{"formula": "Mg2Pd4SnSb", "sg": "R-3m", "xc": "DFT-r2SCAN", "G [GPa]": 35.1, "Young modulus [GPa]": 95.9, "Poisson's coefficient ν": 0.37, "ρ_calc [g/cm^3]": 8.79, "B [GPa]": 119, "universal elastic anisotropy index": 2.6}
{"formula": "Ba3CdU2S9", "sg": "P-3m1", "xc": "r2SCAN+rVV10", "U–S nearest-neighbor distance [Å]": 2.52, "Cd–S nearest-neighbor distance [Å]": 2.59, "Ba–S nearest-neighbor distance [Å]": 3.55}